DFT results

When a surface Co atom (bonded to 9 Co, and to Cl of the adsorbate; 0.1 Å above the adsorbate-free surface's top heavy atom) beside intact adsorbed SiMe3Cl on clean Co(0001) surface (areal coverage of 1.19 per square nanometer) is calculated with PBEsol ΔSCF on r²SCAN+rVV10 geometries (remark: its lab check passed, but had no case like this; its calibration, in a metal, may not carry over; at best metastable, as a reacted form is lower; about the mean of a spin-split line), the Co 2p3/2 BE (vs. E_F, one-point calibration to experiment) is 778.16 eV. When a surface Co atom (bonded to H and 7 Si, and to Al of the adsorbate; 0.4 Å below the adsorbate-free surface's top heavy atom) beside reacted AlHMe2 (split into CH3Al (on Co and Si), H (on Co and Si) and CH3 (on Si)) on bare CoSi2(111), ending in a Si-Co-Si trilayer (coverage 0.91 per nm²) is calculated with r²SCAN ΔSCF on r²SCAN+rVV10 geometries (remark: its lab check passed, but had no case like this; its calibration, in a metal, may not carry over; other products may be lower), the Co 2p3/2 BE (vs. E_F, one-point calibration to experiment) is 778.52 eV.